First-principles data

With optB88-vdW on rev-vdW-DF2 geometries, we obtain for an ordered monolayer of the carboxylic acid C3H6O2 (R-COOH → RCOO* + ½ H2, R = ethyl) on bare Cu(100) (5.26 molecules per nm², 2 per cell) (remark: not checked against measurements; noisy by about 0.05 eV) a substrate work function before coating of 4.83 eV.